Computed values

We ran r2SCAN+rVV10 on Li on Ge's site in Ge4Se3S (P-1) (an ordered alloy, on the 2i site with 1 S + 2 Se neighbours at a mean 2.53 Å) and found that its QTAIM charge of the Li atom with the defect in the -1 charge state is 0.89 e.

When a substitutional Li impurity at the Ga site in gallium antimonide (GaSb) is calculated with r2SCAN+rVV10, the QTAIM charge of the Li atom with the defect in the -2 charge state is 0.83 e.